Calculated properties

Formula, Symmetry, System, Method, Formation energy per atom [eV atom⁻¹], observed
Fr2BiCu3F11, Pm, -, r²SCAN+U, -2.31, -
CoAs2, P21/c, no spin, r²SCAN+rVV10, -0.31, CoAs2 (P21/c): formation enthalpy -92.1 kJ/mol
tetragonal TiAuP, "I4/mmm, no. 139", -, r²SCAN+rVV10, -0.53, -
tetragonal Cu2SiO4, "I-42d, no. 122", -, r²SCAN+U, -1.66, -
triclinic ZrAs2Se5, "P-1, no. 2", -, r²SCAN+rVV10, -0.65, -
monoclinic ScSn2O3F, "Cm, no. 8", -, r2SCAN meta-GGA, -2.42, -
orthorhombic CaFeScO4, "Pnma, no. 62", -, r²SCAN+U, -2.97, -
monoclinic TiGeRuO6, "Pc, no. 7", -, r2SCAN meta-GGA, -2.10, -